{"compound": "NbPtS4", "system": "sheet, +1.2% biaxial strain in its plane", "method": "vdW-DF-C09", "electron work function [eV]": 5.31}
{"compound": "Ba3ZrTi2O9", "space_group": "P4/mmm", "system": "+4.5% shear strain between [100] and [001]", "method": "hybrid DFT (HSE06)", "calculated minimum direct energy gap [eV]": 3.241}
{"compound": "GeSi2O6", "space_group": "#5", "system": "uniaxial strain ∥ [001]: +2.4%", "method": "DFT (PBE)", "remark": "doubtful", "directional harmonic mean hole mass ⟨1/m_h*⟩⁻¹ [m_e]": 3.631}
{"compound": "BaIn2", "space_group": "P4/nmm", "system": "-4.5% uniaxial strain along [110]", "method": "DFT (r2SCAN)", "remark": "without LO-TO splitting", "highest phonon wavenumber at q = 0 (without LO–TO splitting) [cm^-1]": 137}
{"compound": "Pb3Se2Te", "space_group": "#71", "method": "DFT (PBE)", "unit cell dimension a [Å]": 4.465, "unit-cell edge length b [Å]": 6.347, "length of lattice vector c [Å]": 13.41, "crystal density [g/cm^3]": 7.925, "avg. NN distance r_NN [Å]": 3.113}
{"compound": "Mn3ZnO4", "space_group": "#166", "method": "DFT (PBEsol)", "density of electronic states g(E) within roughly 0.2 eV on either side of the Fermi level [states/eV per atom]": 0.422, "spin polarization near the Fermi level [%]": 56.97, "largest on-site spin moment [μB]": 3.967}
{"compound": "RbVNiO6", "space_group": "#74", "method": "DFT (LDA)", "remark": "doubtful", "net spin moment [μ_B/atom]": 0.11}
{"compound": "layered lithium chromite", "space_group": "#166", "method": "DFT (PBEsol)", "remark": "not the ground state", "E_f [eV/atom]": -2.11}